DFT results

Formula; System; Functional; Barrier ZPE correction (referenced to the adsorbed initial state) [eV]; ZPE correction to the transition-state energy relative to the separated reactants [eV]; ΔZPE for reactant adsorption [eV]; Change in zero-point energy from the separated reactants to the product [eV]
F/Si(100)-(2×1) with F-Si-Si-F dimers; "etch step (*O)(*Si)(*SiF)SiF + HF(g) → (*Si)(*SiF)SiF2···*OH (HF adding across the Si-O back bond; O inserted in one of its back bonds), lateral cell size: 1.18 nm²"; r²SCAN+rVV10; -0.06; 0.00; 0.06; 0.10